Calculated properties

Crystal, System, Theory, Remark, Result
the aqueous cleavage of the V-O bond of VO(OH)2-OVO(OH)2 (a cluster model of V2O5) by HF, "3 further explicit waters, etchant at 1 mol/L, a path on which the metal first binds the new group", r²SCAN-D4/SMD//B3LYP-D4, "this method missed its lab check; the change with temperature is unreliable; the metal has fewer neighbors than in many solids, so may react far more easily than its film; the metal may hold too few waters; ωB97M-V's barriers on metals are below measured ones; forms with a further bridge, which can be much lower, were left out", "log10 of the Eyring rate per bond in s⁻¹ (80 °C, 1 mol/L of etchant) 4.8"
Ge–Ge bond oxidation by H₂O₂ in water (Ge(SiH₃)₂(OH)-GeH₃ cluster model of SiGe), "3 further explicit waters, etchant at 1 mol/L, one-step oxidation", r²SCAN-D4/SMD//B3LYP-D4, this method missed its lab check; the change with temperature is unreliable; another saddle is lower in this method; ωB97M-V's barriers for Ge and SiGe are far above those from measured etch rates, "log10 of the Eyring rate per bond in s⁻¹ (80 °C, 1 mol/L of etchant) -5.6"
"the aqueous cleavage of the Si-C bond of SiF3-CF3 (a cluster model of a low-k film, as made or after a plasma) by HF", "3 further explicit waters, etchant at 1 mol/L, associative path", ωB97M-V/C-PCM//B3LYP-D4, this method missed its lab check; the change with temperature is unreliable, "log10 of the Eyring rate per bond in s⁻¹ (80 °C, 1 mol/L of etchant) -2.9"
aqueous cleavage of the Si-O bond of Si(OH)3-OC2H5 (a cluster model of deposited SiO2) by water (helped by H3PO4), "3 further explicit waters, etchant at 1 mol/L, associative path", ωB97M-V/C-PCM//B3LYP-D4, this method missed its lab check; the change with temperature is unreliable, "log10 of the Eyring rate per bond in s⁻¹ (80 °C, 1 mol/L of etchant) 0.4; log10 of the Eyring rate per bond in s⁻¹ (160 °C, 1 mol/L of etchant) 0.5"
"aqueous oxidation of the Ge-Si bond of Ge(OH)2-Si on an edge of a ten-atom cage cut from silicon and capped with H, as on a (100) face, with Si elsewhere (a cluster model of SiGe) by HO2⁻", "3 further explicit waters, etchant at 1 mol/L, multistep oxidation", r²SCAN-D4/SMD//B3LYP-D4, this method missed its lab check; the change with temperature is unreliable; ωB97M-V's barriers for Ge and SiGe are far above those from measured etch rates, "log10 of the Eyring rate per bond in s⁻¹ (80 °C, 1 mol/L of etchant) 8.2"
oxidation of the Si–Si bond in the silicon cluster model SiF₃-SiH₃ by ClO⁻ in aqueous solution, "3 further explicit waters, etchant at 1 mol/L, multistep oxidation", DLPNO-CCSD(T)/CBS//B3LYP-D4 plus ωB97M-V/SMD solvation, "this method missed its lab check; the change with temperature is unreliable; only the oxidant's O transfer was searched, and its Cl transfer may be much faster", "log10 of the Eyring rate per bond in s⁻¹ (80 °C, 1 mol/L of etchant) 2.5"
wet-etch step in which aqueous H₂PO₄⁻ breaks the Ta-O bond of the Ta₂O₅ cluster model TaO(OH)₂-OTaO(OH)₂, "3 further explicit waters, etchant at 1 mol/L, a path on which the metal first binds the new group", PBE0-D3(BJ)/SMD//B3LYP-D4, "this method missed its lab check; the change with temperature is unreliable; the metal has fewer neighbors than in many solids, so may react far more easily than its film; the metal may hold too few waters; ωB97M-V's barriers on metals are below measured ones; forms with a further bridge, which can be much lower, were left out", "log10 of the Eyring rate per bond in s⁻¹ (80 °C, 1 mol/L of etchant) 4.7; log10 of the Eyring rate per bond in s⁻¹ (160 °C, 1 mol/L of etchant) 6.1"
the aqueous cleavage of the Hf-O bond of HfF3-OHf(OH)3 (a cluster model of HfO2) by acid hydrolysis with H3O⁺, "3 further explicit waters, etchant at 1 mol/L, hydrolysis", r²SCAN-D4/SMD//B3LYP-D4, "this method missed its lab check; the change with temperature is unreliable; the metal has fewer neighbors than in many solids, so may react far more easily than its film; the metal may hold too few waters; ωB97M-V's barriers on metals are below measured ones; forms with a further bridge, which can be much lower, were left out", "log10 of the Eyring rate per bond in s⁻¹ (80 °C, 1 mol/L of etchant) 3.0; log10 of the Eyring rate per bond in s⁻¹ (160 °C, 1 mol/L of etchant) 4.8"
Si-O bond cleavage in Si(C₆H₅)(OH)₂-OSiH₃ by OH⁻ in water (cluster model of a low-k film or silane monolayer), "3 further explicit waters, etchant at 1 mol/L, associative path", r²SCAN-D4/SMD//B3LYP-D4, this method missed its lab check; the change with temperature is unreliable, "log10 of the Eyring rate per bond in s⁻¹ (80 °C, 1 mol/L of etchant) 5.8"
oxidation by aqueous H₂SO₅ of the Si-Si bond at a (100)-like Si(OH)₂-Si edge site of the H-terminated Si10 cage model of silicon, "3 further explicit waters, etchant at 1 mol/L, its parts already together, multistep oxidation", LC-ωPBE-D3(BJ)/SMD//B3LYP-D4, this method missed its lab check; the change with temperature is unreliable, "log10 of the Eyring rate per bond in s⁻¹ (80 °C, 1 mol/L of preassociated etchant) -3.1; log10 of the Eyring rate per bond in s⁻¹ (130 °C, 1 mol/L of preassociated etchant) -2.5"
cleavage of the Si–N bond of the silicon nitride cluster model SiF₃-NHSiH₃ by HF in aqueous solution, "1 further explicit water, etchant at 1 mol/L, associative path", PBE0-D3(BJ)/SMD//B3LYP-D4, "this method missed its lab check; the change with temperature is unreliable; rough, as its top isn't a saddle; ωB97M-V's Si-N barriers are far below those from measured etch rates", "log10 of the Eyring rate per bond in s⁻¹ (80 °C, 1 mol/L of etchant) 3.8"
NH₃-assisted hydrolysis of the Ta–O bond in the Ta₂O₅ cluster model TaO(OH)₂-OTaO(OH)₂ in aqueous solution, "3 further explicit waters, etchant at 1 mol/L, hydrolysis", LC-ωPBE-D3(BJ)/SMD//B3LYP-D4, "this method missed its lab check; the change with temperature is unreliable; rough, as its top isn't a saddle; the metal has fewer neighbors than in many solids, so may react far more easily than its film; the metal may hold too few waters; ωB97M-V's barriers on metals are below measured ones; forms with a further bridge, which can be much lower, were left out", "log10 of the Eyring rate per bond in s⁻¹ (80 °C, 1 mol/L of etchant) 3.0"
aqueous Si-N acid hydrolysis of Si(OH)₃-NHSiH₃ (SiN cluster model) with H₃O⁺, "1 further explicit water, etchant at 1 mol/L, associative path", LC-ωPBE-D3(BJ)/SMD//B3LYP-D4, this method missed its lab check; the change with temperature is unreliable; with so few waters the barrier may be far off; ωB97M-V's Si-N barriers are far below those from measured etch rates, "log10 of the Eyring rate per bond in s⁻¹ (80 °C, 1 mol/L of etchant) 7.8; log10 of the Eyring rate per bond in s⁻¹ (160 °C, 1 mol/L of etchant) 7.4"
the aqueous cleavage of the Ge-Ge bond of Ge(GeH3)2(OH)-GeH3 (a cluster model of germanium) by OH⁻ with N(CH3)4⁺, "3 further explicit waters, etchant at 1 mol/L, its parts already together, direct path with no adduct", PBE0-D3(BJ)/SMD//B3LYP-D4, this method missed its lab check; the change with temperature is unreliable; ωB97M-V's barriers for Ge and SiGe are far above those from measured etch rates, "log10 of the Eyring rate per bond in s⁻¹ (80 °C, 1 mol/L of preassociated etchant) 0.2"
"cleavage of Si(C(CH₃)₃)(OH)₂-OSiH₃ at its Si-O bond by HF accompanied by H₃O⁺ in water, as a cluster model for a low-k film or a silane monolayer", "3 further explicit waters, etchant at 1 mol/L, its parts already together, associative path", r²SCAN-D4/SMD//B3LYP-D4, this method missed its lab check; the change with temperature is unreliable, "log10 of the Eyring rate per bond in s⁻¹ (80 °C, 1 mol/L of preassociated etchant) 0.1"
the aqueous cleavage of the B-O bond of [BF3-OSiH3]⁻ (a cluster model of borosilicate glass) by water (helped by H3PO4), "3 further explicit waters, etchant at 1 mol/L, direct path with no adduct", r²SCAN-D4/SMD//B3LYP-D4, this method missed its lab check; the change with temperature is unreliable, "log10 of the Eyring rate per bond in s⁻¹ (80 °C, 1 mol/L of etchant) -5.9; log10 of the Eyring rate per bond in s⁻¹ (160 °C, 1 mol/L of etchant) -3.9"
"attack of the HO₂⁻ anion on the Si-N bond of the silicon nitride model cluster Si(NH₂)(OH)₂-NH₂ in aqueous solution, cleaving it with the O-O bond of the anion preserved", "3 further explicit waters, etchant at 1 mol/L, associative path", PBE0-D3(BJ)/SMD//B3LYP-D4, this method missed its lab check; the change with temperature is unreliable; ωB97M-V's Si-N barriers are far below those from measured etch rates, "log10 of the Eyring rate per bond in s⁻¹ (80 °C, 1 mol/L of etchant) 6.6"
the aqueous cleavage of the Si-Cl bond of Si(SiH3)3-Cl (a cluster model of silicon after a halogen's etch) by OH⁻, "4 further explicit waters, etchant at 1 mol/L, associative path", r²SCAN-D4/SMD//B3LYP-D4, "this method missed its lab check; the change with temperature is unreliable; rough, as its top isn't a saddle", "log10 of the Eyring rate per bond in s⁻¹ (80 °C, 1 mol/L of etchant) 6.9"
"reaction in which aqueous acid, as H₃O⁺, hydrolyzes the Zr–N bond of a Zr(OH)₃-NH₂ cluster mimicking an oxidized zirconium nitride surface", "3 further explicit waters, etchant at 1 mol/L, hydrolysis", ωB97M-V/C-PCM//B3LYP-D4, "this method missed its lab check; the change with temperature is unreliable; the metal has fewer neighbors than in many solids, so may react far more easily than its film; the metal may hold too few waters; ωB97M-V's barriers on metals are below measured ones", "log10 of the Eyring rate per bond in s⁻¹ (80 °C, 1 mol/L of etchant) 4.9; log10 of the Eyring rate per bond in s⁻¹ (160 °C, 1 mol/L of etchant) 6.3"
"aqueous cleavage of the Si-O bond of Si-OH at a corner of the cube Si8O12, whose other corners bear H (a cluster model of SiO2) by water", "3 further explicit waters, in pure water, associative path", r²SCAN-D4/SMD//B3LYP-D4, this method missed its lab check; the change with temperature is unreliable, "log10 of the Eyring rate per bond in s⁻¹ (80 °C, in pure water) -1.0; log10 of the Eyring rate per bond in s⁻¹ (160 °C, in pure water) -0.2"
the aqueous cleavage of the Si-Si bond of SiH3-SiH3 (a cluster model of silicon) by water, "no further explicit waters, etchant at 1 mol/L, direct path with no adduct", LC-ωPBE-D3(BJ)/SMD//B3LYP-D4, this method missed its lab check; the change with temperature is unreliable, "log10 of the Eyring rate per bond in s⁻¹ (80 °C, in pure water) -16.1; log10 of the Eyring rate per bond in s⁻¹ (160 °C, in pure water) -11.5"
aqueous cleavage of the Si-P bond of SiF3-PH2 (a cluster model of phosphorus-doped silicon) by HF, "3 further explicit waters, etchant at 1 mol/L, associative path", PBE0-D3(BJ)/SMD//B3LYP-D4, this method missed its lab check; the change with temperature is unreliable, "log10 of the Eyring rate per bond in s⁻¹ (80 °C, 1 mol/L of etchant) 5.8"
the aqueous cleavage of the Si-Br bond of Si(SiH3)3-Br (a cluster model of silicon after a halogen's etch) by water, "2 further explicit waters, in pure water, associative path", r²SCAN-D4/SMD//B3LYP-D4, "this method missed its lab check; the change with temperature is unreliable; rough, as its top isn't a saddle", "log10 of the Eyring rate per bond in s⁻¹ (80 °C, in pure water) 7.7; log10 of the Eyring rate per bond in s⁻¹ (160 °C, in pure water) 7.4"
wet-etch step in which aqueous OH⁻ breaks the Si-O bond of the SiO₂ cluster model Si(OSiH₃)F₂-OSiH₃, "1 further explicit water, etchant at 1 mol/L, associative path", ωB97M-V/C-PCM//B3LYP-D4, this method missed its lab check; the change with temperature is unreliable; with so few waters the barrier may be far off, "log10 of the Eyring rate per bond in s⁻¹ (80 °C, 1 mol/L of etchant) 3.4"
aqueous-phase Zr–N bond scission by F⁻ in the model cluster ZrF₃-NHZr(OH)₃ for the oxidised surface of zirconium nitride, "3 further explicit waters, etchant at 1 mol/L, a path on which the metal first binds the new group", r²SCAN-D4/SMD//B3LYP-D4, "this method missed its lab check; the change with temperature is unreliable; the metal has fewer neighbors than in many solids, so may react far more easily than its film; the metal may hold too few waters; ωB97M-V's barriers on metals are below measured ones; forms with a further bridge, which can be much lower, were left out", "log10 of the Eyring rate per bond in s⁻¹ (80 °C, 1 mol/L of etchant) 2.3"
cleavage of the Cd–Se bond by HCl in water for the Cd(OH)(H₂O)₂-SeH cluster model of CdSe, "3 further explicit waters, etchant at 1 mol/L, its parts already together, a path on which the metal first binds the new group", LC-ωPBE-D3(BJ)/SMD//B3LYP-D4, "this method missed its lab check; the change with temperature is unreliable; the metal has fewer neighbors than in many solids, so may react far more easily than its film; the metal may hold too few waters; ωB97M-V's barriers on metals are below measured ones", "log10 of the Eyring rate per bond in s⁻¹ (80 °C, 1 mol/L of preassociated etchant) 5.7"
the aqueous cleavage of the Sn-O bond of Sn(OH)2F-OSn(OH)3 (a cluster model of SnO2) by acid hydrolysis with H3O⁺, "3 further explicit waters, etchant at 1 mol/L, hydrolysis", PBE0-D3(BJ)/SMD//B3LYP-D4, "this method missed its lab check; the change with temperature is unreliable; the metal has fewer neighbors than in many solids, so may react far more easily than its film; the metal may hold too few waters; ωB97M-V's barriers on metals are below measured ones; forms with a further bridge, which can be much lower, were left out", "log10 of the Eyring rate per bond in s⁻¹ (80 °C, 1 mol/L of etchant) 5.7; log10 of the Eyring rate per bond in s⁻¹ (160 °C, 1 mol/L of etchant) 6.9"
"Ti–N bond-breaking step in wet etching of surface-oxidized titanium nitride by aqueous H₂O₂ (Ti(OH)₃-NHTi(OH)₃ cluster, no O–O scission)", "3 further explicit waters, etchant at 1 mol/L, a path on which the metal first binds the new group", LC-ωPBE-D3(BJ)/SMD//B3LYP-D4, "this method missed its lab check; the change with temperature is unreliable; the metal has fewer neighbors than in many solids, so may react far more easily than its film; the metal may hold too few waters; ωB97M-V's barriers on metals are below measured ones; forms with a further bridge, which can be much lower, were left out", "log10 of the Eyring rate per bond in s⁻¹ (80 °C, 1 mol/L of etchant) 7.6"
the aqueous oxidation of the Ge-H bond of Ge(GeH3)F2-H (a cluster model of germanium) by peracetic acid, "3 further explicit waters, etchant at 1 mol/L, multistep oxidation", ωB97M-V/C-PCM//B3LYP-D4, "this method missed its lab check; the change with temperature is unreliable; probably too high, as this functional overestimates saddles with a long O-O bond; ωB97M-V's barriers for Ge and SiGe are far above those from measured etch rates", "log10 of the Eyring rate per bond in s⁻¹ (80 °C, 1 mol/L of etchant) -8.1"
cleavage of the W–O bond by H₃PO₄ in water for the WO₂(OH)-OWO₂OH cluster model of WO₃, "no further explicit waters, etchant at 1 mol/L, a path on which the metal first binds the new group", LC-ωPBE-D3(BJ)/SMD//B3LYP-D4, "this method missed its lab check; the change with temperature is unreliable; rough, as its top isn't a saddle; the metal has fewer neighbors than in many solids, so may react far more easily than its film; the metal may hold too few waters; ωB97M-V's barriers on metals are below measured ones; forms with a further bridge, which can be much lower, were left out", "log10 of the Eyring rate per bond in s⁻¹ (80 °C, 1 mol/L of etchant) 8.2; log10 of the Eyring rate per bond in s⁻¹ (160 °C, 1 mol/L of etchant) 9.0"
hydrolytic cleavage of the silicon–oxygen bond of the SiO₂ model compound Si(OSiH₃)(OH)₂-OSiH₃ by H2O in an aqueous medium, "2 further explicit waters, in pure water, associative path", PBE0-D3(BJ)/SMD//B3LYP-D4, this method missed its lab check; the change with temperature is unreliable, "log10 of the Eyring rate per bond in s⁻¹ (80 °C, in pure water) -1.6; log10 of the Eyring rate per bond in s⁻¹ (160 °C, in pure water) -0.9"
"the aqueous cleavage of the Si-C bond of SiF3-CH2NH2 (a cluster model of a low-k film, as made or after a plasma) by OH⁻", "3 further explicit waters, etchant at 1 mol/L, associative path", LC-ωPBE-D3(BJ)/SMD//B3LYP-D4, this method missed its lab check; the change with temperature is unreliable, "log10 of the Eyring rate per bond in s⁻¹ (80 °C, 1 mol/L of etchant) -4.7"